Simulation summary

Within r²SCAN+rVV10, the intermediate structure of antiparallel bilayer CdBr₂ halfway between its AbC-AcB and AbC-BaC states (stacking order: bottom → top, anions: uppercase) (remark: not checked against measurements) is found to have a total energy minus that of the AbC AcB-stacked structure of 13.69 meV per unit cell and a d_int (distance between the layers' facing atomic planes) of 3.312 Å. Within r²SCAN+rVV10, an antiparallel bilayer of MgCl2 on SnS2 with its upper layer shifted 5/12 of the cell's long diagonal from AbC CbA stacking (sites lettered from the bottom, anions in capitals, strained to a common lattice, AbC AcB is at 1/3) (remark: not checked against measurements) is found to have a total energy minus that of the AbC AcB-stacked structure of 6.42 meV per unit cell, a d_int (distance between the layers' facing atomic planes) of 3.206 Å and an electrostatic potential jump from the vacuum below to the vacuum above of 76.4 mV. a bilayer of HfSSe (S-Hf-Se from the bottom) on SnS2 in AbC CbA stacking (sites lettered from the bottom, anions in capitals, strained to a common lattice) was studied in r²SCAN+rVV10 (remark: not checked against measurements), where its total energy minus that of the AbC AcB-stacked structure equals 62.74 meV per unit cell, its d_int (distance between the layers' facing atomic planes) equals 3.679 Å and its electrostatic potential jump from the vacuum below to the vacuum above equals -98.3 mV. a CdCl₂ layer stacked antiparallel on ZrSe₂ in the stacking midway between AbC AcB and AbC BaC (stacking listed bottom to top, anions in uppercase, layers strained to a common in-plane lattice constant) was studied in r²SCAN+rVV10 (remark: not checked against measurements), where its total energy minus that of the AbC AcB-stacked structure equals 17.49 meV per unit cell, its d_int (distance between the layers' facing atomic planes) equals 3.215 Å and its electrostatic potential jump from the vacuum below to the vacuum above equals 56.4 mV. an antiparallel bilayer of CdI2-type ZnBr2 on SnS2 in AbC CbA stacking (stacking listed bottom to top, anions in uppercase, layers strained to a common in-plane lattice constant) was studied in optB86b-vdW (remark: not checked against measurements; sensitive to the choice of valence shells), where its total energy minus that of the AbC AcB-stacked structure equals 66.38 meV per unit cell and its d_int (distance between the layers' facing atomic planes) equals 3.745 Å. a bilayer of SnSSe (Se-Sn-S from the bottom) on ZrS2 in AbC BaC stacking (sites lettered from the bottom, anions in capitals, strained to a common lattice) was studied in r²SCAN+rVV10 (remark: not checked against measurements), where its total energy minus that of the AbC AcB-stacked structure equals 13.24 meV per unit cell, its d_int (distance between the layers' facing atomic planes) equals 3.183 Å, its electrostatic potential jump from the vacuum below to the vacuum above equals -285.0 mV, its interlayer shear frequency ωS in the rigid-layer model equals 13.3 cm-1, its out-of-plane rigid-layer mode frequency equals 33.1 cm-1 and its areal density of electrons transferred from the bottom to the top layer equals -0.52 ×10¹² cm⁻². a ZrSSe (S-Zr-Se from the bottom) on ZrSe₂ bilayer in AbC CbA stacking (stacking listed bottom to top, anions in uppercase, layers strained to a common in-plane lattice constant) was studied in DFT (LDA) (remark: not checked against measurements; rough, as the gap is nearly or fully closed), where its total energy minus that of the AbC AcB-stacked structure equals 49.02 meV per unit cell, its d_int (distance between the layers' facing atomic planes) equals 3.355 Å and its electrostatic potential jump from the vacuum below to the vacuum above equals -133.3 mV. Within DFT (LDA), SnSSe(Se-Sn-S)/SnS₂, halfway between AbC AcB and AbC BaC, SnSSe on top and its atoms listed from the bottom (stacking listed bottom to top, anions in uppercase, layers strained to a common in-plane lattice constant) (remark: not checked against measurements) is found to have a total energy minus that of the AbC AcB-stacked structure of 25.67 meV per unit cell, a d_int (distance between the layers' facing atomic planes) of 2.977 Å and an electrostatic potential jump from the vacuum below to the vacuum above of -214.6 mV. the intermediate structure of antiparallel bilayer MgI₂ halfway between its AbC-AcB and AbC-BaC states (stacking order: bottom → top, anions: uppercase) was studied in rev-vdW-DF2 (remark: not checked against measurements; sensitive to the choice of valence shells), where its total energy minus that of the AbC AcB-stacked structure equals 14.99 meV per unit cell and its d_int (distance between the layers' facing atomic planes) equals 3.633 Å. PtSSe (Se-Pt-S from the bottom) on HfS₂ at an upper-layer sliding of 1/6 of the long cell diagonal from AbC CbA stacking (site labels read bottom to top with capitals for anions, layers strained to one common lattice, AbC AcB stacking at 1/3) was studied in r²SCAN+rVV10 (remark: not checked against measurements), where its total energy minus that of the AbC AcB-stacked structure equals 46.66 meV per unit cell, its d_int (distance between the layers' facing atomic planes) equals 3.449 Å and its electrostatic potential jump from the vacuum below to the vacuum above equals -646.3 mV. Within r²SCAN+rVV10, a bilayer of PtSSe (S-Pt-Se from the bottom) on SnS2 with its upper layer shifted 7/12 of the cell's long diagonal from AbC CbA stacking (sites lettered from the bottom, anions in capitals, strained to a common lattice, AbC AcB is at 1/3) (remark: not checked against measurements) is found to have a total energy minus that of the AbC AcB-stacked structure of 10.28 meV per unit cell, a d_int (distance between the layers' facing atomic planes) of 3.043 Å and an electrostatic potential jump from the vacuum below to the vacuum above of 568.2 mV. PtSSe (S-Pt-Se from the bottom) on PtS₂ at an upper-layer sliding of 1/6 of the long cell diagonal from AbC CbA stacking (site labels read bottom to top with capitals for anions, layers strained to one common lattice, AbC AcB stacking at 1/3) was studied in r²SCAN+rVV10 (remark: not checked against measurements), where its total energy minus that of the AbC AcB-stacked structure equals 72.74 meV per unit cell, its d_int (distance between the layers' facing atomic planes) equals 3.389 Å and its electrostatic potential jump from the vacuum below to the vacuum above equals 729.6 mV.